First-principles data

r2SCAN+rVV10 run on Cs2NaLuBi2 [Ibam] finished: band centre from the valence band top (filled shells, Bi 6s) = -9.72 eV, electrons per atom (filled shells, Bi 6p) = 4.4, band centre from the valence band top (filled shells, Bi 6p) = -1.07 eV
r2SCAN+rVV10 run on cubic Cl6 Ir1 Na1 Tl2 [Fm-3m, cubic] finished: band centre from the valence band top (filled shells, Cl 3p) = -3.04 eV
r2SCAN+rVV10 run on monoclinic Mg1 Sb2 Te4 [C2/m, monoclinic] finished: band centre from the valence band top (filled shells, Te 5p) = -2.54 eV
r2SCAN+rVV10 run on CsKCeS3 [C2/c] finished: band centre from the valence band top (filled shells, Ce 4f) = -0.63 eV, electrons per atom (filled shells, S 3p) = 4.8, band centre from the valence band top (filled shells, S 3p) = -1.02 eV
r2SCAN+rVV10 run on monoclinic Mn1 Sb1 Se3 Tl1 [P2_1/m, monoclinic] finished: band centre from the valence band top (filled shells, Sb 5s) = -8.29 eV, electrons per atom (filled shells, Sb 5p) = 2.4, electrons per atom (filled shells, Se 4p) = 4.6, band centre from the valence band top (filled shells, Se 4p) = -2.62 eV
r2SCAN+rVV10 run on monoclinic In2 Pb1 Te4 Th1 [P2/m, monoclinic] finished: band centre from the valence band top (filled shells, Te 5p) = -2.90 eV
r2SCAN+rVV10 run on monoclinic Ga2 I4 In1 K1 [P2/m, monoclinic] finished: band centre from the valence band top (filled shells, Ga 4s) = -4.15 eV, electrons per atom (filled shells, Ga 4p) = 1.1, electrons per atom (filled shells, I 5p) = 5.3, band centre from the valence band top (filled shells, I 5p) = -2.71 eV
r2SCAN+rVV10 run on monoclinic Ce1 K2 Sc1 Te4 [P2/m, monoclinic] finished: band centre from the valence band top (filled shells, Sc 3d) = -2.45 eV, electrons per atom (filled shells, Te 5s) = 1.7, band centre from the valence band top (filled shells, Te 5s) = -10.75 eV, electrons per atom (filled shells, Te 5p) = 4.8, band centre from the valence band top (filled shells, Te 5p) = -2.34 eV
r2SCAN+rVV10 run on TlHg6Se4Br5 [I4/m] finished: band centre from the valence band top (filled shells, Se 4p) = -2.42 eV, electrons per atom (filled shells, Br 4p) = 5.6, band centre from the valence band top (filled shells, Br 4p) = -1.32 eV
r2SCAN+rVV10 run on CmPoCl [Pnma] finished: band centre from the valence band top (filled shells, Cl 3p) = -4.88 eV
r2SCAN+rVV10 run on orthorhombic Ga1 K2 Li1 Sb2 [Ibam, orthorhombic] finished: band centre from the valence band top (filled shells, Sb 5s) = -8.54 eV, electrons per atom (filled shells, Sb 5p) = 4.2, band centre from the valence band top (filled shells, Sb 5p) = -1.64 eV
r2SCAN+U+rVV10 run on TlMnSn2Cl8 [P-1] finished: band centre from the valence band top (filled shells, Sn 5s) = -4.38 eV, electrons per atom (filled shells, Sn 5p) = 1.4, electrons per atom (filled shells, Cl 3p) = 5.4, band centre from the valence band top (filled shells, Cl 3p) = -2.31 eV
r2SCAN+rVV10 run on Ba2CuPaS5 [Cmc21] finished: band centre from the valence band top (filled shells, Pa 5f) = -2.07 eV, electrons per atom (filled shells, S 3p) = 4.8, band centre from the valence band top (filled shells, S 3p) = -2.78 eV
r2SCAN+rVV10 run on K2SnHBr5 [Cmc21] finished: band centre from the valence band top (filled shells, H 1s) = -6.44 eV, electrons per atom (filled shells, Br 4p) = 5.5, band centre from the valence band top (filled shells, Br 4p) = -2.34 eV
r2SCAN+rVV10 run on monoclinic Ce2 Cs3 Li1 Se6 [C2/m, monoclinic] finished: band centre from the valence band top (filled shells, Se 4p) = -0.99 eV
r2SCAN+rVV10 run on orthorhombic Br7 La2 Rb1 [Cmmm, orthorhombic] finished: band centre from the valence band top (filled shells, Br 4p) = -1.67 eV
r2SCAN+rVV10 run on Tl2AgAsCl6 [I4/m] finished: band centre from the valence band top (filled shells, As 4s) = -10.03 eV, electrons per atom (filled shells, As 4p) = 2.2, electrons per atom (filled shells, Cl 3p) = 5.4, band centre from the valence band top (filled shells, Cl 3p) = -3.19 eV
r2SCAN+rVV10 run on monoclinic Cl6 In1 K2 Na1 [P2_1/c, monoclinic] finished: band centre from the valence band top (filled shells, Cl 3p) = -0.87 eV
r2SCAN+U+rVV10 run on triclinic Cl5 Co1 Cu1 Tl1 [P1, triclinic] finished: band centre from the valence band top (filled shells, Co 3d) = -3.17 eV, electrons per atom (filled shells, Cl 3p) = 5.5, band centre from the valence band top (filled shells, Cl 3p) = -2.34 eV
r2SCAN+rVV10 run on rhombohedral Ce1 Rb1 Se1 Te1 [R3m, rhombohedral] finished: band centre from the valence band top (filled shells, Te 5s) = -10.37 eV, electrons per atom (filled shells, Te 5p) = 4.8, band centre from the valence band top (filled shells, Te 5p) = -1.99 eV, electrons per atom (filled shells, Se 4p) = 4.8, band centre from the valence band top (filled shells, Se 4p) = -2.62 eV
r2SCAN+U run on Na2BaPuCl8 [P2/m] finished: band centre from the valence band top (filled shells, Cl 3p) = -1.92 eV
r2SCAN+rVV10 run on CuPt-ordered In2AsP finished: band centre from the valence band top (filled shells, As 4p) = -2.50 eV, electrons per atom (filled shells, P 3p) = 3.8, band centre from the valence band top (filled shells, P 3p) = -2.77 eV
r2SCAN run on triclinic Cr1 In1 La3 S7 [P1, triclinic] finished: band centre from the valence band top (filled shells, In 5s) = -7.69 eV, electrons per atom (filled shells, In 5p) = 1.5, electrons per atom (filled shells, S 3p) = 4.7, band centre from the valence band top (filled shells, S 3p) = -3.42 eV
r2SCAN+rVV10 run on rhombohedral As1 In1 Te1 Zn1 [R3m, rhombohedral] finished: band centre from the valence band top (filled shells, Te 5p) = -2.59 eV